Computed values

CrF48Mo7 (#71) by HSE06+D3 -> calculated band gap 3.87 eV
In2S4Te (#87) by r²SCAN+rVV10 -> depth of the self-trapped hole's level 0.78 eV, hole self-trapping energy 0.24 eV
CuC2N3 (Cmcm) by r²SCAN+rVV10 -> volume 12.7 Å³ per atom
GeS4Si (#82) by the study of doping limits (r²SCAN+rVV10, against HSE06's band edges) -> p-type doping limit above the valence-band top 0.12 eV, n-type doping limit below the conduction-band bottom 0.32 eV